| compound | symmetry | case | functional | remark | result |
|---|---|---|---|---|---|
| ordered CaHf0.5Zr0.5S3 | R3 | - | PET-MAD-S 1.6+D3(BJ) (machine-learned potential) | - | bulk modulus 74 GPa |
| HfTi2GeO8 | Cmm2 | neutral O vacancy (VO) (site 2 of 4), 24 atoms per supercell, pure elements as reference | DFT-PBEsol | - | formation energy 5.60 eV |
| GeSiCSn(11-20) slab | R3m | film thickness 9.3 Å | BLYP | doubtful: it includes the strain energy of another functional's geometry | surface energy 0.89 J/m2 |
| TiNbAl6 | C2/m | neutral Ti-on-Al antisite (next to 8 Al, 3 Nb and 1 Ti), 24-atom cell | DFT-PBE | - | density of states within about 0.4 eV of the Fermi level 0.371 states/eV per atom |
| ordered In0.6Ga0.2Al0.2Sb(11-20) slab | R3m | film thickness 4.5 Å | DFT-PBE | - | ionization energy 4.88 eV |
| HfGeSnSiO8 | I-4m2 | - | MACE-MPA-0+D3(BJ) (machine-learned potential) | - | formation energy -2.40 eV/atom |
| CoPtSi2 | Pmc21 | - | MACE-MPA-0 (machine-learned potential) | without LO-TO splitting | highest zone-center phonon frequency 392 cm-1 |
| TiFeB2(100) slab | Pmn21 | film thickness 7.5 Å | DFT (r2SCAN) | not the ground state | net magnetic moment 0.32 μB/atom |
| W3MoS5Se3 | Pm | neutral S-on-Se antisite (next to 3 W), 24-atom cell | HSE06@PBE | - | calculated widest gap near the Fermi level 1.458 eV; calculated gap between filled and empty levels 1.458 eV |
| MgCoTi2O6 | R3 | - | DFT-PBE | doubtful | mean electron effective mass 5.90 m_e |
| Ga2AlPAs2(100) slab | I-4m2 | film thickness 7.9 Å | HSE06@PBE | - | electron affinity 3.84 eV |
| CsSrBr3 | Pnma | - | PET-OMat-S (machine-learned potential) | - | volume 42.4 Å³/atom |